Calculated properties

r²SCAN predicts that InGa2Al2N5 [R3m] (-2.4% biaxial strain in the (11-20) plane, other dimensions held) has a nearest-neighbor distance averaged over all atoms of 1.897 angstrom, a distance from aluminum to the closest atom in its first coordination shell of 1.822 angstrom and a longest Al–neighbour distance in the first coordination sphere of 1.923 angstrom.